First-principles data

monoclinic Ba4Tl3InBi4 [Cm, monoclinic] by PBEsol+D3(BJ) (remark: doubtful: it includes the strain energy of another functional's geometry) => formation energy per atom -0.63 eV atom⁻¹
Pd10ZnHg [C2/m] by vdW-DF2 => formation energy per atom -0.10 eV atom⁻¹
Ti3Pt3Pb2Si [P3m1] by GGA-PBEsol => formation energy per atom -0.64 eV atom⁻¹
Sn3S5Te [P31m] by mBEEF (remark: doubtful: it includes the strain energy of another functional's geometry) => formation energy per atom -0.31 eV atom⁻¹
monoclinic SnHf4O9 [C2, monoclinic] by optB86b-vdW => formation energy per atom -3.23 eV atom⁻¹
tetragonal Ta2MoC2Si [I4mm, tetragonal] by optB86b-vdW (remark: doubtful: it includes the strain energy of another functional's geometry) => formation energy per atom -0.18 eV atom⁻¹
cubic LiNbIrGa [F-43m, cubic] by GGA-PBEsol => formation energy per atom -0.60 eV atom⁻¹
orthorhombic NbTiC2 [Pmmn, orthorhombic] by PET-OMAD-S (machine-learned potential) => formation energy per atom -0.82 eV atom⁻¹
orthorhombic Ti3W2Zn [Cmmm, orthorhombic] by SG4 (remark: doubtful: it includes the strain energy of another functional's geometry) => formation energy per atom -0.04 eV atom⁻¹
Hg5S2SeTe2 [I-4m2] by PET-OMat-S+D3(BJ) (machine-learned potential) => formation energy per atom -0.13 eV atom⁻¹
WPt [Amm2] by r²SCAN => formation energy per atom -0.18 eV atom⁻¹
rhombohedral Al2GaB6 [R-3m, rhombohedral] by RPA@PBEsol (remark: doubtful: it includes the strain energy of another functional's geometry) => formation energy per atom 0.10 eV atom⁻¹